DFT results

## C interstitial at the asymmetric 22° (10 -9 -1 7)/(5 -11 6 7) grain boundary in hcp Ru, position 9 in the MLIP stability order of 101 sites (most stable = 1), coverage of 0.84 solute atoms per nm²
RPBE results
remark: not checked against measurements; it moved off that site as it relaxed
E_seg relative to the most stable site in bulk Ru (negative if bound): -1.38 eV